First-principles data

Compound & Case & Theory & Remark & Result \\
\hline
α-cristobalite SiO$_2$(101) surface with 4.9 NH$_2$/nm² & band of the Si-N stretch of NH2 bonded to Si (mixed with the motion of the slab's own bonds; one mode per cell) at the reacting site after the step N-H* + Hf(NEtMe)4 → N-Hf(NEtMe)3* + HNEtMe, cell area 1.6 nm² & rev-vdW-DF2 & not checked against measurements; one of several forms of this termination; the product may have lower forms & out-of-plane IR intensity per cell 5.2 km/mol \\
H_i in amorphous InGaZnO$_4$ & E$_F$ at CBM, ½H$_2$ as reference state, 168-atom structure no. 4 & HSE06 hybrid DFT & a learned potential made the glass; the activation energy is too high, to judge by measurements; the highest saddle's energy is only estimated & ΔE$_f$(min) + ΔE$_m$(long-range) for charge state +1 0.39 eV \\
HfO$_2$($\bar{1}$11) (monoclinic, fluorinated, F coverage 18.3 nm⁻²) & surface O atom (bonded to 3 Hf; 1.8 Å below the surface's top heavy atom; one of 3 alike) & r²SCAN+rVV10 & the surface is metastable, as it has a lower form & distance from O to its nearest bonded Hf neighbour 1.96 Å; maximum O–Hf bond length 2.14 Å \\
Ru(CH$_2$CHCH$_2$) on the (0001) surface of ruthenium & - & r²SCAN+rVV10//rev-vdW-DF2 & the same calculation in rev-vdW-DF2 missed its lab check & formation energy referenced to solid Ru and gas-phase CH$_4$ and H$_2$ 3.21 eV \\
surface reaction CH$_3$NH$_2$_ads → CH$_2$NH$_2$_ads + H_ads on TiN(100), N/Ti termination & - & harmonic transition-state theory on RPBE//rev-vdW-DF2 & - & log10 of the forward rate constant in s⁻¹ at 200 °C -5.4; log10 of the forward rate constant in s⁻¹ at 300 °C -2.4; log10 of the forward rate constant in s⁻¹ at 400 °C -0.2; log10 of the reverse rate coefficient in s⁻¹ per surface site at 300 °C, for unit coverages of the reacting species 6.5; log10 of the reactive sticking coefficient at 300 °C -16.5 \\